- Sr2Bi2O5 [P21/m]: HSE theoretical lowest direct bandgap 3.28 eV, theoretical band gap including spin-orbit coupling 3.17 eV, theoretical E_g^dir (with SOC) 3.23 eV